Simulation summary

WC predicts that Hf3VN (space group Pm-3m) has a density of states within about 0.2 eV of the Fermi energy of 0.789 states/eV per atom.

rMS-RPBEl predicts that C15 HfV2 has a density of states within about 0.2 eV of the Fermi energy of 2.224 states/eV per atom.

PBEsol gives TaIn (space group P213) a density of states within about 0.2 eV of the Fermi energy of 0.861 states/eV per atom.

r2SCAN predicts that V3W5 (space group P4/mmm) has a density of states within about 0.2 eV of the Fermi energy of 0.515 states/eV per atom.

r2SCAN+D3(BJ)-ATM predicts that RhPtZnSn (space group Pmmm) has a density of states within about 0.2 eV of the Fermi energy of 0.262 states/eV per atom.

OFR2 gives CsCl-type RhIn (space group Pm-3m) (-0.8% biaxial strain in the (110) plane) a density of states within about 0.2 eV of the Fermi energy of 0.594 states/eV per atom, a mean Fermi speed of 4.059 10⁵ m/s, a strain energy Es of 2.687 meV atom⁻¹ and an average in-plane stress (tensile positive) of -2.152 GPa.

HSE06 predicts that ScCo2Al (space group Fm-3m) (in the unit cell of ScCo2Sn) has a density of states within about 0.2 eV of the Fermi energy of 0.431 states/eV per atom, a degree of spin polarisation around EF of -1.16 % and a largest atomic spin magnetic moment of 1.907 Bohr magnetons.

AM05 predicts that CrRu2Ga (space group Fm-3m) has a density of states within about 0.2 eV of the Fermi energy of 0.860 states/eV per atom, a mean Fermi speed of 1.879 10⁵ m/s, a degree of spin polarisation around EF of 85.34 % and a largest atomic spin magnetic moment of 1.354 Bohr magnetons.